DFT results

We ran r²SCAN+rVV10 on C24H12Cl4N4O2S8 (space group P-1) and found that its interband contribution to ε2 at 3 eV is 3.4 and its interband contribution to ε2 at 5 eV is 1.4.
When SrZn3Al2 (space group Cmcm) is calculated with DFT-r2SCAN, the interband contribution to ε2 at 3 eV is 14 and the interband contribution to ε2 at 5 eV is 3.8.
When Ni2Cu2AuZn2 (space group C2/m) is calculated with DFT-r2SCAN, the interband contribution to ε2 at 0.5 eV is 42, the interband contribution to ε2 at 0.75 eV is 26, the interband contribution to ε2 at 1 eV is 22, the interband contribution to ε2 at 1.25 eV is 20, the interband contribution to ε2 at 1.5 eV is 18 and the interband contribution to ε2 at 2 eV is 17.
When V4C (space group I4_1/amd) is calculated with DFT-r2SCAN, the interband contribution to ε2 at 0.5 eV is 75, the interband contribution to ε2 at 0.75 eV is 51, the interband contribution to ε2 at 1 eV is 42, the interband contribution to ε2 at 1.25 eV is 37, the interband contribution to ε2 at 1.5 eV is 39 and the interband contribution to ε2 at 2 eV is 30.
We ran DFT-r2SCAN on Sc2PdGa (space group P4/mmm) and found that its interband contribution to ε2 at 3 eV is 11 and its interband contribution to ε2 at 5 eV is 13.
We ran DFT-r2SCAN on YMg2Ag2 (space group P-3m1) and found that its interband contribution to ε2 at 3 eV is 8.7 and its interband contribution to ε2 at 5 eV is 3.8.
When SrLaSe2 (space group R-3m) is calculated with r²SCAN+rVV10, the interband contribution to ε2 at 3 eV is 0.66 and the interband contribution to ε2 at 5 eV is 6.8.
When Sr2CaPt2 (space group P4/mbm) is calculated with DFT-r2SCAN, the interband contribution to ε2 at 0.5 eV is 43, the interband contribution to ε2 at 0.75 eV is 35, the interband contribution to ε2 at 1 eV is 23, the interband contribution to ε2 at 1.25 eV is 18, the interband contribution to ε2 at 1.5 eV is 25 and the interband contribution to ε2 at 2 eV is 13.
When HfPdCu (space group P4/nmm) is calculated with DFT-r2SCAN, the interband contribution to ε2 at 0.5 eV is 29, the interband contribution to ε2 at 0.75 eV is 18, the interband contribution to ε2 at 1 eV is 13, the interband contribution to ε2 at 1.25 eV is 15, the interband contribution to ε2 at 1.5 eV is 13 and the interband contribution to ε2 at 2 eV is 15.
We ran DFT-r2SCAN on Zr2CO (space group R-3m) and found that its interband contribution to ε2 at 3 eV is 4.3 and its interband contribution to ε2 at 5 eV is 5.5.
When Sn2Se2S (space group Cmc2_1) is calculated with r²SCAN+rVV10, the interband contribution to ε2 at 3 eV is 16 and the interband contribution to ε2 at 5 eV is 8.4.
When La2Ni4SnP3 (space group P-4m2) is calculated with DFT-r2SCAN, the interband contribution to ε2 at 0.5 eV is 51, the interband contribution to ε2 at 0.75 eV is 32, the interband contribution to ε2 at 1 eV is 18, the interband contribution to ε2 at 1.25 eV is 18, the interband contribution to ε2 at 1.5 eV is 15 and the interband contribution to ε2 at 2 eV is 15.
When MnAuZn4 (space group P6/mmm) is calculated with DFT-r2SCAN, the interband contribution to ε2 at 0.5 eV is 73, the interband contribution to ε2 at 0.75 eV is 54, the interband contribution to ε2 at 1 eV is 40, the interband contribution to ε2 at 1.25 eV is 32, the interband contribution to ε2 at 1.5 eV is 28 and the interband contribution to ε2 at 2 eV is 24.
We ran DFT-r2SCAN on Mg5TiRh6 (space group Cmmm) and found that its interband contribution to ε2 at 0.5 eV is 60, its interband contribution to ε2 at 0.75 eV is 36, its interband contribution to ε2 at 1 eV is 20, its interband contribution to ε2 at 1.25 eV is 12, its interband contribution to ε2 at 1.5 eV is 14 and its interband contribution to ε2 at 2 eV is 18.
We ran DFT-r2SCAN on YAu2Zn2Ga (space group P-3m1) and found that its interband contribution to ε2 at 0.5 eV is 77, its interband contribution to ε2 at 0.75 eV is 84, its interband contribution to ε2 at 1 eV is 59, its interband contribution to ε2 at 1.25 eV is 34, its interband contribution to ε2 at 1.5 eV is 22 and its interband contribution to ε2 at 2 eV is 21.
When Ba6Bi2NF (space group Fm-3m) is calculated with r²SCAN+rVV10, the interband contribution to ε2 at 3 eV is 11 and the interband contribution to ε2 at 5 eV is 3.6.
We ran DFT-r2SCAN on MnCoAlSi (space group Pmmm) and found that its interband contribution to ε2 at 0.5 eV is 18, its interband contribution to ε2 at 0.75 eV is 14, its interband contribution to ε2 at 1 eV is 16, its interband contribution to ε2 at 1.25 eV is 18, its interband contribution to ε2 at 1.5 eV is 17 and its interband contribution to ε2 at 2 eV is 15.
When Ag6RhF8 (space group R-3m) is calculated with DFT-r2SCAN, the interband contribution to ε2 at 0.5 eV is 2.0, the interband contribution to ε2 at 0.75 eV is 6.2, the interband contribution to ε2 at 1 eV is 0.52, the interband contribution to ε2 at 1.25 eV is 0.02, the interband contribution to ε2 at 1.5 eV is 1.2 and the interband contribution to ε2 at 2 eV is 1.8.
We ran DFT-r2SCAN on Ca2AuZn2 (space group C2/m) and found that its interband contribution to ε2 at 0.5 eV is 106, its interband contribution to ε2 at 0.75 eV is 60, its interband contribution to ε2 at 1 eV is 33, its interband contribution to ε2 at 1.25 eV is 20, its interband contribution to ε2 at 1.5 eV is 16 and its interband contribution to ε2 at 2 eV is 11.
When V4GaAsN2 (space group P-6m2) is calculated with DFT-r2SCAN, the interband contribution to ε2 at 3 eV is 15 and the interband contribution to ε2 at 5 eV is 13.
When SeBr2 (space group Fd-3m) is calculated with r²SCAN+rVV10, the interband contribution to ε2 at 3 eV is 5.7 and the interband contribution to ε2 at 5 eV is 0.97.
We ran DFT-r2SCAN on CaLaPdAu (space group Amm2) and found that its interband contribution to ε2 at 0.5 eV is 52, its interband contribution to ε2 at 0.75 eV is 44, its interband contribution to ε2 at 1 eV is 32, its interband contribution to ε2 at 1.25 eV is 17, its interband contribution to ε2 at 1.5 eV is 11 and its interband contribution to ε2 at 2 eV is 11.
We ran DFT-r2SCAN on Mg8Pt2Ge (space group C2/m) and found that its interband contribution to ε2 at 0.5 eV is 67, its interband contribution to ε2 at 0.75 eV is 49, its interband contribution to ε2 at 1 eV is 44, its interband contribution to ε2 at 1.25 eV is 33, its interband contribution to ε2 at 1.5 eV is 25 and its interband contribution to ε2 at 2 eV is 20.
When Ag8ZnAl2 (space group C2/m) is calculated with DFT-r2SCAN, the interband contribution to ε2 at 3 eV is 7.8 and the interband contribution to ε2 at 5 eV is 3.6.